DFT results

At the GGA-PBEsol level, Si randomly substituted for Al in ruthenium monoaluminide in Pm-3m, cubic (c = 6.1/100 per lattice site, or 12% relative to Al sites only) shows a r.m.s. atomic displacement √⟨u²⟩ relative to the lattice sites of 0.04 angstrom and a largest principal strain against the perfect crystal at equal volume, in any cell, uncertain by up to 2 points of 0.1 %.